DFT results

r2SCAN run on Ag₂SnF₇ in C2/c finished: elastic constant (C46) = 4.0 GPa
r2SCAN run on SrRhZnSn₂ in P4/nmm finished: elastic constant (C11) = 106 GPa, elastic constant (C12) = 39.2 GPa, elastic constant (C13) = 63.5 GPa, elastic constant (C33) = 111 GPa, elastic constant (C44) = 17.9 GPa, elastic constant (C66) = 22.0 GPa
r²SCAN+rVV10 run on CaHBr in P4/nmm finished: elastic constant (C11) = 92.8 GPa, elastic constant (C12) = 17.3 GPa, elastic constant (C13) = 21.4 GPa, elastic constant (C33) = 22.9 GPa, elastic constant (C44) = 23.0 GPa, elastic constant (C66) = 30.5 GPa
r2SCAN run on Ca₂NiRhN₂ in Pmmm finished: elastic constant (C11) = 290 GPa, elastic constant (C12) = 66.7 GPa, elastic constant (C13) = 54.9 GPa, elastic constant (C22) = 387 GPa, elastic constant (C23) = 52.8 GPa, elastic constant (C33) = 133 GPa
r2SCAN run on SrPd₂Sn₂ in C2/m finished: elastic constant (C46) = -8.3 GPa
r2SCAN run on Ca8Rh3Au2 in Cmmm finished: elastic constant (C44) = 12.2 GPa, elastic constant (C55) = 29.0 GPa, elastic constant (C66) = 12.0 GPa
r2SCAN run on PtSbP in P2₁3 finished: elastic constant (C11) = 316 GPa, elastic constant (C12) = 62.3 GPa, elastic constant (C44) = 77.2 GPa
r2SCAN run on MnCoZn₂ in I4/mmm finished: elastic constant (C11) = 248 GPa, elastic constant (C12) = 13.0 GPa, elastic constant (C13) = 97.6 GPa, elastic constant (C33) = 156 GPa, elastic constant (C44) = 110 GPa, elastic constant (C66) = 24.9 GPa
r2SCAN run on A-type lutetium oxide finished: elastic constant (C11) = 281 GPa, elastic constant (C12) = 160 GPa, elastic constant (C13) = 112 GPa, elastic constant (C33) = 204 GPa, elastic constant (C44) = 90.9 GPa, elastic constant (C14) = 61.7 GPa
r²SCAN+rVV10 run on C6H6CuN5 in Pmmn (remark: elastically unstable) finished: elastic constant (C44) = 7.5 GPa, elastic constant (C55) = -1.1 GPa, elastic constant (C66) = 1.6 GPa
r2SCAN run on PdAgSn₂ in P3̄m1 finished: elastic constant (C11) = 105 GPa, elastic constant (C12) = 85.1 GPa, elastic constant (C13) = 61.2 GPa, elastic constant (C33) = 140 GPa, elastic constant (C44) = 43.5 GPa, elastic constant (C14) = 5.1 GPa
r²SCAN+rVV10 run on La₅Bi₄Te in Immm finished: elastic constant (C44) = 18.7 GPa, elastic constant (C55) = 60.9 GPa, elastic constant (C66) = 19.1 GPa
r2SCAN run on SrAu₂ZnGa in I4̄m2 finished: elastic constant (C11) = 90.1 GPa, elastic constant (C12) = 58.9 GPa, elastic constant (C13) = 69.7 GPa, elastic constant (C33) = 94.5 GPa, elastic constant (C44) = 25.6 GPa, elastic constant (C66) = 11.5 GPa
r²SCAN+rVV10 run on olivine-type lithium zinc iodide finished: elastic constant (C11) = 31.3 GPa, elastic constant (C12) = 11.9 GPa, elastic constant (C13) = 10.0 GPa, elastic constant (C22) = 30.3 GPa, elastic constant (C23) = 9.4 GPa, elastic constant (C33) = 45.7 GPa
r2SCAN run on VW₂ in Fmmm finished: elastic constant (C11) = 457 GPa, elastic constant (C12) = 199 GPa, elastic constant (C13) = 183 GPa, elastic constant (C22) = 411 GPa, elastic constant (C23) = 217 GPa, elastic constant (C33) = 422 GPa
r2SCAN run on Hf₃Ru₂Pd in P4/mmm finished: elastic constant (C11) = 320 GPa, elastic constant (C12) = 107 GPa, elastic constant (C13) = 152 GPa, elastic constant (C33) = 237 GPa, elastic constant (C44) = 70.9 GPa, elastic constant (C66) = 59.5 GPa